Calculated properties

compound & symmetry & case & theory & result \\
\hline
W$_2$MoTaS$_8$ & P-6m2, no. 187 & - & GFN1-xTB (tight binding) & density of electronic states g(E) within roughly 0.4 eV on either side of the Fermi level 0.242 states/eV per atom; Hill shear modulus 28.74 GPa; modulus of elasticity (Hill average) 74.43 GPa; stiffness matrix element C11 177.0 GPa; stiffness matrix element C12 43.64 GPa; stiffness matrix element C13 13.77 GPa \\
Hf3TiO8 & Immm & +0.75% biaxial strain in the (001) plane & PBEsol & directional harmonic mean hole mass ⟨1/m$_h$*⟩⁻¹ 1.975 m0; average in-plane stress (tensile positive) 4.420 GPa \\
IrNiSi$_2$ & Pmn2$_1$, no. 31 & (001)-plane biaxial strain: -1.5% & PBEsol & density of electronic states g(E) within roughly 0.2 eV on either side of the Fermi level 0.170 states/eV per atom; elastic strain energy 6.957 meV/atom; average in-plane stress (tensile positive) -5.670 GPa \\
Mg$_3$Zn$_3$Al$_4$N$_8$ & C2, no. 5 & +3% axial strain in the [010] direction & HSE06@PBE & computed band gap 3.09 eV \\
ordered Si$_{0.5}$Ge$_{0.5}$ & R-3m, no. 166 & +1% axial strain in the [11-20] direction & HSE06@PBE & computed minimum vertical band gap 1.019 eV \\
Al2PAs & Cc & - & PET-OMAD-S (machine-learned potential) & cell volume per atom 21.6 Å³/atom \\
ordered CdSe$_{0.5}$Te$_{0.5}$ & P-4m2, no. 115 & - & bond-order (force field) & cell volume per atom 30.6 Å³/atom \\
NaCl-type SnSb & - & - & PBE & bulk modulus K 51 GPa \\